{"compound": "bixbyite Y2O3", "system": "O_i-Al_Y associate, q = -2, point group C1", "method": "RPBE at r2SCAN's lattice", "⟨d(Al–O)⟩ over 3 O neighbors of the defect Al [angstrom]": 1.792, "defect bond length d_O-Al (shortest) [angstrom]": 1.766}